DFT results

1. Cu$_{2}$GeSSe$_{2}$ [Imm2]: DFT-PBEsol incompressibility 75 GPa